Computed values

At the r2SCAN+rVV10 level, a (0001)-oriented hexagonal manganese tantalum sulfide MnTa$_3$S$_6$ surface (space group P6$_3$/mcm) shows a WF of 3.94 eV.
According to r2SCAN meta-GGA, a (101)-oriented orthorhombic intermetallic ReOs$_3$Ir$_3$ surface (space group Pbcm) has a WF of 5.10 eV.
At the r2SCAN meta-GGA level, a (110)-oriented tetragonal Nb$_3$MoBS$_4$ surface (space group I4/mcm) shows a WF of 5.46 eV.
According to r2SCAN+rVV10, a (001)-oriented tetragonal Ag$_5$Bi$_4$Se$_4$S$_5$ surface (space group I4/mmm) has a WF of 4.57 eV.
According to DFT-LDA, a (0001)-oriented trigonal gold bismuth antimonide Au$_5$Bi$_2$Sb$_4$ surface (space group P$\bar{3}$m1) has a WF of 4.16 eV.
According to r2SCAN meta-GGA, a (100)-oriented tetragonal BaSrScGaSnO$_3$ surface (space group P4/nmm) has a WF of 2.46 eV.
According to r2SCAN meta-GGA, the (104) surface of NiCu2Au5 (space group P4/mmm) has a WF of 5.00 eV.
According to r2SCAN meta-GGA, the (111) surface of VReSi4 (space group Cmmm) has a WF of 5.05 eV.
At the r2SCAN meta-GGA level, a (14$\bar{5}$0)-oriented rhombohedral intermetallic Y$_6$Pt$_7$Cu surface (space group R$\bar{3}$) shows a WF of 3.47 eV.
At the r2SCAN meta-GGA level, a (10$\bar{1}$1)-oriented rhombohedral tantalum carbide Ta$_{26}$C$_{27}$ surface (space group R$\bar{3}$m) shows a WF of 3.57 eV.
According to DFT-LDA, the (0001) surface of Ti4Ta2Sn3C4 (space group P-6m2) has a WF of 5.14 eV.
According to r2SCAN meta-GGA, the (01-15) surface of La2Ni2S (space group R-3m) has a WF of 2.82 eV.
According to r2SCAN meta-GGA, the (211) surface of Ba3B2N4 (space group Pm-3m) has a WF of 3.81 eV.
According to DFT (PBEsol), the (10-10) surface of La3Mg3Ni2Al (space group P-62m) (no spin) has a WF of 2.76 eV.
At the r2SCAN meta-GGA level, the (211) surface of TiNiAl (space group Imma) shows a WF of 4.30 eV.
According to r2SCAN meta-GGA, a (001)-oriented orthorhombic iridium silicide Ir$_2$Si surface (space group Pnma) has a WF of 5.05 eV.
According to r2SCAN meta-GGA, a (110)-oriented monoclinic intermetallic LiTa$_5$Os$_4$ surface (space group C2/m) has a WF of 3.61 eV.
According to r2SCAN meta-GGA, the (01-11) surface of Y2BiO2 (space group P-3m1) has a WF of 3.74 eV.
According to r2SCAN meta-GGA, a (130)-oriented orthorhombic lanthanum titanium niobium nitride LaTi$_3$NbN$_5$ surface (space group Cmc2$_1$) has a WF of 2.63 eV.
According to r2SCAN meta-GGA, the (10-13) surface of ScMg2Rh3 (space group P-3m1) has a WF of 4.12 eV.
At the DFT (PBEsol) level, the (001) surface of alpha-WB (space group I41/amd) shows a WF of 4.71 eV.
According to DFT (PBEsol), a (001)-oriented tetragonal intermetallic Hf$_2$TiOs$_2$Pd$_2$ surface (space group I4/mmm) has a WF of 4.91 eV.
According to r2SCAN meta-GGA, a (100)-oriented cubic intermetallic NaPdIn$_2$ surface (space group Fm$\bar{3}$m) has a WF of 3.06 eV.
At the r2SCAN meta-GGA level, a (21$\bar{3}$0)-oriented hexagonal intermetallic Mg$_2$CoNi$_3$ surface (space group P6$_3$/mmc) shows a WF of 3.96 eV.
At the r2SCAN meta-GGA level, the (111) surface of Lu5Co4Ge10 (space group P4/mbm) (no spin) shows a WF of 4.37 eV.
At the r2SCAN meta-GGA level, the (102) surface of MnSi2 (space group I4/mmm) shows a WF of 4.79 eV.
At the r2SCAN meta-GGA level, a (10$\bar{1}$2)-oriented hexagonal titanium tin carbide Ti$_4$SnC$_3$ surface (space group P6$_3$/mmc) shows a WF of 3.54 eV.
According to rev-vdW-DF2, a (11$\bar{2}$1)-oriented trigonal bismuth telluride BiTe$_2$ surface (space group P$\bar{3}$m1) has a WF of 4.89 eV.
At the r2SCAN meta-GGA level, a (111)-oriented B2 TiRe surface shows a WF of 4.11 eV.
At the r2SCAN meta-GGA level, a (10$\bar{2}$)-oriented monoclinic aluminum molybdenum nitride Al$_3$Mo$_8$N$_{16}$ surface (space group P2/m) shows a WF of 5.50 eV.
According to r2SCAN meta-GGA, a (11$\bar{2}$0)-oriented hexagonal molybdenum telluride MoTe surface (space group P6$_3$/m) has a WF of 5.11 eV.
At the r2SCAN meta-GGA level, a (0001)-oriented hexagonal intermetallic CoAl$_3$ surface (space group P6$_3$/mmc) (spin-paired calculation) shows a WF of 3.65 eV.